Simulation summary

| compound | symmetry | system | method | remark | result |
|---|---|---|---|---|---|
| solid Al(C13H25N2)(C4H9)2 (C13H25N2 has SMILES CC(=CC(C)=NC(C)(C)C)[N-]C(C)(C)C, C4H9 has SMILES [CH2-]C(C)C) | - | molecular solid, P21/c, 4 f.u. per primitive cell | rev-vdW-DF2 | this method missed its lab check on differences between like compounds; this functional's sublimation energies depend on the pseudopotentials | energy of sublimation in the static-lattice approximation 136.6 kJ/mol; molar enthalpy of sublimation at T = 298 K, taken as the electronic sublimation energy minus 2RT 131.6 kJ/mol; negative of the intermolecular lattice energy 141.0 kJ/mol; molecular relaxation energy (gas-phase minimum minus isolated molecule at its crystal geometry) -4.4 kJ/mol |
| product complex of the gas-phase ligand exchange Ir(Me-amd)(CO)2 + Al(CH3)3 → Ir(CH3)(CO)2 + Al(Me-amd)(CH3)2 | - | singlet; Me-amd: N,N'-dimethylacetamidinate | ωB97X-D3(BJ) | - | Al–N separation for the bond created by the reaction 1.92 angstrom; Mayer bond order of the Al–N bond formed in the reaction 0.72 |
| amorphous Ga-Zn mixed oxide with a molar Ga-to-Zn ratio of 5:1 | - | Ga atom (bonded to 4 O at 1.82 to 1.91 Å) (the higher in coupling of 2 such), no defects, quench #3 | r2SCAN meta-GGA | such values missed their lab check; a learned potential made the glass | ⁷¹Ga C_Q 18.8 MHz; EFG tensor asymmetry 0.37 |
| AuAl2 | Fm-3m | Pt on Au's site, rich limits set by the pure elements or spontaneous vacancies, ignoring other compounds | PBEsol on r²SCAN geometries | not checked against measurements | solution energy of Pt under Au-rich conditions, relative to bulk Pt -1.40 eV; solution energy of Pt under Al-rich conditions, relative to bulk Pt -2.75 eV |
| α-Al2O3 | R-3c | interstitial Rh, charge +1, spin 1, about S6 symmetry, nucleus: Rh with 6 O at 2.15 Å and 2 Al at 2.24 Å, part of the defect and with the most spin | HSE06 hybrid DFT | transition-metal guests' couplings missed their lab check; the orbital term is left out, and may be large | ¹⁰³Rh isotropic hyperfine coupling constant A_iso 71.6 MHz; anisotropic ¹⁰³Rh hyperfine constant b (A∥ = a + 2b) 3.06 MHz |
| reaction Rh(MeCp)(chd)(g) + 12 HCOOH(g) → Rh(s) + 24 CO(g) + 39/2 H2(g) | - | chd: 1,3-cyclohexadiene | RPBE//rev-vdW-DF2 | this method missed its lab check, putting depositions too far uphill | E_elec(products) − E_elec(reactants) 25.02 eV; ΔG at 200 °C with each gas at 1 bar -0.35 eV; ΔG at 300 °C with each gas at 1 bar -4.57 eV; ΔG at 400 °C with each gas at 1 bar -8.83 eV |
| ordered Mg0.25Zn0.75Se | #215 | interstitial C (C_{i}), ordered alloy, under the most favorable growth conditions for the defect, Δμ_C = 0 eV relative to the elemental phase | r²SCAN with HSE06 band edges | a lower state may be missing; an unsure finite-size correction; not checked against measurements | formation energy at the VBM for charge state +4 3.99 eV |
| In–N bond cleavage in InF2(H2O)-NHIn(OH)2(H2O) (a cluster model of InN) by H3PO4 in aqueous solution | - | with 3 extra explicit water molecules and 1 M etchant, route where the new group first attaches to the metal | PBE0-D3(BJ)/SMD//B3LYP-D4 | this method missed its lab check; the metal has fewer neighbors than in many solids, so may react far more easily than its film; the metal may hold too few waters; ωB97M-V's barriers on metals are below measured ones; forms with a further bridge, which can be much lower, were left out | maximum Gibbs energy rise from the reactants or any on- or off-path minimum to a later transition state at 25 °C 74.2 kJ/mol; lg(k/s⁻¹) per bond from Eyring theory at 25 °C and c(etchant) = 1 mol/L -0.2 |
| monoclinic ZrO2 | - | Fe replacing Zr (FeZr), charge state -1, 5 unpaired electrons, free-carrier scattering neglected, defect concentration 1 × 10²⁰ cm⁻³, directionally averaged | HSE06 (partly with r²SCAN force constants) + T-matrix and Boltzmann transport | the same calculation in r2SCAN missed its lab check on dopants that give free carriers; leaves out scattering by the defect's spin or reorientation; the host's anharmonic force constants fit less well than usual | κ_L (300 K, defect mass perturbation only) 10.5 W/(m·K) |
| β-Si3N4(0001) with 6.0 × 10¹⁴ NH2/cm² and 6.0 × 10¹⁴ NH/cm² | - | etch step (*N)2(*NH)SiBr + H2O(g) → (*N)2(*NH)Si(OH) + HBr(g) (H2O replacing Br), cell area 1.50 nm² | r²SCAN+rVV10 | the saddle may be that of another motion | change in zero-point energy from the adsorbed reactant to the transition state -0.06 eV; ZPE correction to E_TS (referenced to the separated reactants) 0.04 eV |
| gaseous PbMe4 | - | name: tetramethyllead | binary-encounter-Bethe (BEB) theory on G0W0 levels//ωB97X-D3(BJ) | not checked against measurements; too low, as an outer core shell is left out | Maxwellian-averaged ionization rate coefficient at an electron temperature of 2 eV 5.7e-16 m³/s; Maxwellian-averaged ionization rate coefficient at an electron temperature of 3 eV 4.4e-15 m³/s; Maxwellian-averaged ionization rate coefficient at an electron temperature of 5 eV 2.7e-14 m³/s; Maxwellian-averaged ionization rate coefficient at an electron temperature of 10 eV 1.3e-13 m³/s |
| 2H-phase MoSe2 (P63/mmc) with 4.17% V-for-Mo substitution (dopant concentration 6.7×10²⁰ cm⁻³) | - | bulk layered compound, periodic impurities in the neutral charge state, lattice vectors from r2SCAN+rVV10 before doping, SOC off | TASK on r²SCAN+rVV10 geometries | not checked against measurements | band velocity at E_F normalised to the undoped value after correction for band folding by the dopant array 0.89; Bloch character of the unfolded band at the Fermi energy 72 %; V band character at E_F 13 %; replaced-atom character of the undoped band at the Fermi surface 3.2 % |
| the transition state of the gas-phase oxidative addition Pt(CH3)2 + HF → PtH(CH3)2F | - | singlet path | ωB97X-D3(BJ) | - | imaginary-mode wavenumber (magnitude) 969 cm-1; net Hirshfeld charge on the first reactant moiety 0.26 e |
| surface step H2* + Cl* → HCl* + H* on an Ir(111) slab carrying 7.8 preadsorbed Cl atoms per nm² | - | supercell area of 1.03 nm² | rev-vdW-DF2 | this method missed its lab check on clean surfaces' barriers; the layer rearranges into a higher form than its reference, and a lower one may exist; the search may have missed a lower arrangement of the layer | activation energy relative to the separately adsorbed reactants 0.39 eV; E_a,rev (from separately adsorbed products) 0.52 eV |
| amorphous In-Zn mixed oxide with a molar In-to-Zn ratio of 1:2 | - | O atom (bonded to 1 In and 3 Zn; 3.02 Å from the defect) at an O vacancy (charge 0; the missing O was bonded to 2 In and 1 Zn; nearest metals Zn at 1.6 Å, In at 1.7 Å, In at 1.8 Å, In at 3.3 Å and Zn at 3.6 Å) | HSE06 on r²SCAN geometries | such values missed their lab check; a learned potential made the glass; the sign means little, as η is near 1 | ¹⁷O quadrupolar coupling constant C_Q 2.38 MHz |
| Zn/O co-substituted wurtzite Al0.67Sc0.33N (2.08% of cation sites Zn, 2.08% of anion sites O) | - | zero stress, single Al31Sc16ZnN47O SQS, homogeneous polarization switching via the nonpolar h-BN-like phase | r2SCAN meta-GGA | not checked against measurements | ΔE_sw (switching barrier) 89.8 meV per formula unit; energy difference between the reversed and initial states at fixed dopant positions 5.8 meV per formula unit |
| Co on Cu(111)-supported pseudomorphic bilayer Zn (one adatom) | - | - | DFT (PBEsol) | the same calculation in r2SCAN+rVV10 missed its lab check on metal adatoms; the added element's arrangement is assumed | adatom adsorption energy E_ads (gas-phase atom as zero, negative if bound) -2.970 eV |
| complex of one oxygen vacancy and 2 hydrogen atoms near the a-Al2O3/a-SiO2 interface | - | within non-crystalline SiO2, 0.5 Å from interface no. 1 | r2SCAN meta-GGA | one site in one model; not checked against measurements | −ΔE for the capture of 2 free H atoms, with q = 0 before and after capture 5.16 eV; passivation energy gain relative to 2 free H atoms (positive = bound), for a midgap Fermi level in a-Al2O3 5.16 eV; binding energy against dissociation into 2 free H atoms (positive = bound), at E_F = E_C of amorphous Al2O3 5.52 eV |
| amorphous InGaZnO4 | - | O atom (bonded to 2 In and 1 Ga; 3.27 Å from the defect) at interstitial H (charge -1; as a hydroxyl; nearest metals Ga at 2.6 Å, Ga at 2.7 Å, In at 2.9 Å, Ga at 3.0 Å and Ga at 3.4 Å) | r2SCAN meta-GGA | such values missed their lab check; a learned potential made the glass; metals trap two of the electrons, and in HSE06 such forms are almost never as stable as charge +1; includes a lasting rearrangement of the glass | ¹⁷O quadrupolar coupling constant C_Q 3.66 MHz; EFG tensor asymmetry 0.84 |
| elementary step SiHCl3* → SiCl3* + H* on the Si termination of NbSi2(10-12) at 6.5 nm⁻² Br precoverage | - | supercell area of 1.53 nm² | harmonic transition-state theory on rev-vdW-DF2 | this method missed its lab check on clean surfaces' barriers; the barrier may be too high, as the path starts above the reactants' lowest state; the surface itself rearranges; the layer rearranges into a higher form than its reference, and a lower one may exist; may be too fast, as any rise to the separated fragments isn't counted | log10 of the reactive sticking coefficient at 300 °C, neglecting site blocking by the layer -13.0 |
| monoclinic HfO2 | P21/c | Sn on Hf's site next to Ti on Hf's site, charge -1, spin 1/2, about C1 symmetry, nucleus: Ti with 7 O at 2.02 to 2.28 Å, part of the defect and with the most spin | PBEsol on HSE06 geometries | not checked against measurements | nuclear quadrupole coupling constant C_Q of ⁴⁷Ti -54.9 MHz |
| OH2 on S's site in free-standing monolayer 2H-MoS2 | - | - | r²SCAN+rVV10 | - | most stable charge state for E_F at midgap 0.00 e |
| SiCl2N(CH3)2 adsorbed on Sc/Si-terminated ScSi(010) (axes c < a < b) | - | - | r²SCAN+rVV10//rev-vdW-DF2 | the same calculation in rev-vdW-DF2 missed its lab check; some starts fell apart, so it may be short-lived | formation energy with gas-phase CH4, NH3, SiH4, HCl and H2 molecules as reference -2.33 eV |
| I stripping from SiIN(C(CH3)(NCH(CH3)2))(CH(CH3)2)* to SiN(C(CH3)(NCH(CH3)2))(CH(CH3)2)* + I* on NiSi(010) with Ni/Si termination (axes b < a < c) | - | - | optB88-vdW//rev-vdW-DF2 | the same calculation in rev-vdW-DF2 missed its lab check | energy barrier for the surface reaction from the adsorbed initial state 0.10 eV |
| C-type Y2O3 | - | Cu replacing Y (CuY), charge +2, spin 1, on the Y site with 6 O at a mean 2.28 Å, about C1 symmetry, nucleus: O with 4 Y at 2.24 to 2.33 Å, 2.8 Å from the atom with the most spin | HSE06 hybrid DFT | a lower, rearranged state exists | isotropic hyperfine parameter a for ¹⁷O -2.11 MHz; ¹⁷O anisotropic HFCC A_aniso (A∥ = A_iso + 2A_aniso) -3.30 MHz; ¹⁷O quadrupole coupling constant -0.89 MHz; asymmetry parameter of the electric-field-gradient (EFG) tensor 0.63; atomic spin population (Voronoi partitioning) 0.036 electrons; PAW-sphere s spin population of the atom 0.001 electrons |
| N vacancy near the interface of SiO2 on the polar faces of Al0.25Ga0.75N | - | 5.8 Å into the Al0.25Ga0.75N from interface 2, the N face, (000-1), of Al0.25Ga0.75N against SiO2, at a site bonded to 2 Al + 2 Ga, Fermi level at the VBM of Al0.25Ga0.75N, against N2 molecules | HISS | one site in one model; includes a wider rearrangement of the stack; not checked against measurements | formation energy (q = +2) 0.43 eV; formation energy (q = +1) 1.59 eV; formation energy (q = 0) 5.43 eV; formation energy (q = -1) 9.40 eV |
| ferroelectric Pca2_1 HfO2(001) film sandwiched between Mo(110) electrodes under short-circuit conditions | - | 8 cation planes thick, bcc Mo strained to fit the film, abrupt single-domain model, polarization counted from cubic fluorite, with 1 O removed for each outermost cation at its top interface, polarized away from the top interface | PBEsol with a finer k-mesh on r²SCAN+rVV10 geometries | the same calculation in HSE06 missed its lab check | n-type Schottky barrier with polarisation pointing away from the interface 1.43 eV; n-type Schottky barrier with polarisation pointing towards the interface 2.10 eV; hole SBH at the interface on the tail side of the polarization vector 3.00 eV; Schottky barrier for holes Φ_Bp (P toward the contact) 2.32 eV |
| clean (110) surface of In0.5Ga0.5As | - | C atom (bonded to 3 H and N; one of 2 alike) of intact adsorbed SiMe3(NMe2), at a coverage of 0.69/nm² | HSE06 ΔSCF on r²SCAN+rVV10 geometries | its lab check passed, but had no case like this; the alloy is an ordered stand-in | C 1s binding energy (referenced to the vacuum level of the adsorbate-free surface, calibrated to one measured line) 290.55 eV |
| amorphous In-Ga oxide (In:Ga = 1:1) | - | In atom (neighbours O at 2.07, 2.13, 2.14, 2.18, 2.22 and 2.45 Å; nearest metal Ga at 2.99 Å), defect-free, quenched sample 7 | r²SCAN ΔSCF | not checked against measurements; a learned potential made the glass | ΔBE(In 3d) relative to the In mean in the defect-free film -0.18 eV |
| Co(0001) clean surface | - | reaction WF6 → WF5* + F* (dissociative adsorption), 0.84 nm² supercell | r²SCAN+rVV10 | the saddle covers only a later part of the step | ΔZPE of the activation barrier, relative to the path's initial state -0.02 eV; zero-point correction to E_TS, with the separated reactants as the zero of energy -0.02 eV |
| near-interface Si vacancy in HfO2/Si(001) | - | 8.5 Å into the Si from interface 2, the lower (001) face of Si against HfO2, at a site bonded to 4 Si | HSE06 hybrid DFT | one site in one model | net spin polarization N↑ − N↓ in charge state -2 0.00 μB; minimum Si–Si distance across the vacancy (q = -2) 2.58 angstrom |
| amorphous In-Ga-Zn oxide (In:Ga:Zn = 3:2:1) | - | O atom (neighbours In at 2.09 Å (which has 5 O), In at 2.10 Å (5 O), In at 2.14 Å (6 O); 2.57 Å from the defect) at interstitial H (charge -1; as H on metal; nearest metals In at 1.8 Å, In at 2.2 Å, Ga at 3.0 Å, Zn at 3.6 Å and In at 3.7 Å) | LAK on r²SCAN geometries | such values missed their lab check; a learned potential made the glass; usually not the lowest form at this charge; includes a lasting rearrangement of the glass; the sign means little, as η is near 1 | ¹⁷O quadrupolar coupling constant C_Q 3.92 MHz; EFG tensor asymmetry 0.96 |